Computed values

WC run on HfGeSi (F222, no. 22) finished: theoretical Eg = 0.00 eV
DFT-PBEsol run on Sn4TeSSe2 (P4/mmm), 3 + 3 superlattice (remark: doubtful: differences from other cells or methods may come from unequal k-meshes, smearings or other settings) finished: volume = 28.2 A^3/atom
DFT-r2SCAN run on cubic Laves phase CaIr₂ finished: average DOS within approximately ±0.4 eV of the Fermi level = 0.813 states/eV per atom
DFT-PBEsol run on ordered Zr₀.₅Ti₀.₅ClF (P-6m2, no. 187), superlattice with 1/1 periodicity finished: average DOS within approximately ±0.4 eV of the Fermi level = 0.729 states/eV per atom, electron spin polarization in an energy window around EF = 38.85 %, highest spin magnetic moment among all atomic sites = 1.087 μ_B
rev-vdW-DF2 run on MgScAu₆ (P-6m2, no. 187), superlattice with 1/1 periodicity finished: average DOS within approximately ±0.4 eV of the Fermi level = 0.409 states/eV per atom
DFT-r2SCAN run on ordered Ta₀.₅Nb₀.₅N (P-3m1, no. 164) finished: average DOS within approximately ±0.4 eV of the Fermi level = 0.164 states/eV per atom
HSE06@PBE run on MoSeTe, sheet finished: theoretical Eg = 1.82 eV
GW (G₀W₀@PBE) run on ordered PbHf₀.₅Zr₀.₅O₃ (P4mm, no. 99), superlattice with 1/1 periodicity finished: theoretical Eg = 2.71 eV
DFT-PBE run on Co2NiPtGe2Si2 (Pmm2), 1 + 1 superlattice (remark: doubtful: it includes the strain energy of another functional's geometry) finished: formation energy per atom = -0.26 eV per atom
DFT-PBE run on ordered MgCu₂Sn₀.₅Si₀.₅ (P-3m1, no. 164), superlattice with 2/2 periodicity finished: average DOS within approximately ±0.4 eV of the Fermi level = 0.233 states/eV per atom
DFT (LDA) run on Sb₃AlAs₂P₂ (Pmm2, no. 25), superlattice with 1/1 periodicity finished: average DOS within approximately ±0.4 eV of the Fermi level = 0.231 states/eV per atom
PET-OMat-S (machine-learned potential) run on Nb₂HfCN₂ (I4/mmm, no. 139) finished: formation energy per atom = -1.02 eV per atom
PET-OMAD-S (machine-learned potential) run on orthorhombic palladium monosilicide finished: formation energy per atom = -0.63 eV per atom; vs measured: formation enthalpy -54 kJ/mol
optB88-vdW run on HfSeTe, sheet, 2L, θ = 180°, Te atop Te finished: average DOS within approximately ±0.2 eV of the Fermi level = 0.217 states/eV per atom
DFT-PBE run on Hf₄CN (P-42₁m, no. 113), superlattice with 2/2 periodicity finished: formation energy per atom = -0.97 eV per atom
DFT-PBEsol run on Co₂NiIrAl₄ (P4/mmm, no. 123), superlattice with 2/2 periodicity finished: volume = 12.0 A^3/atom
HSE06@PBE run on WSe2, sheet finished: ionization potential = 5.29 eV
DFT-PBE run on PdPtGe₂ (Pmc2₁, no. 26) (remark: doubtful: it includes the strain energy of another functional's geometry) finished: formation energy per atom = -0.44 eV per atom
DFT-PBEsol run on AgPt (P3m1, no. 156), superlattice with 2/2 periodicity finished: average DOS within approximately ±0.4 eV of the Fermi level = 0.732 states/eV per atom
PET-MAD-S 1.6 (machine-learned potential) run on PdPtSi2 (P21/m), 3 + 3 superlattice finished: volume = 15.0 A^3/atom
DFT (LDA) run on VSSe, sheet, 2L, θ = 180°, Se atop Se finished: average DOS within approximately ±0.2 eV of the Fermi level = 0.851 states/eV per atom, highest spin magnetic moment among all atomic sites = 0.001 μ_B
DFT-PBEsol run on CrMo (Cmme), 2 + 2 superlattice finished: ρ = 9.185 g/cc, mean distance to the closest neighbouring atom = 2.476 Å, cell length a = 3.006 Å, b = 4.272 Å, cell parameter along the c axis = 8.331 Å, average distance between Cr and its 8 nearest neighbours = 2.544 Å
MEAM (force field) run on LiMg (P-6m2, no. 187), superlattice with 3/3 periodicity finished: volume = 22.2 A^3/atom
SevenNet-l3i5 (machine-learned potential) run on ordered MgSn₀.₅Ge₀.₅O₃ (Cm, no. 8), superlattice with 1/1 periodicity finished: volume = 12.2 A^3/atom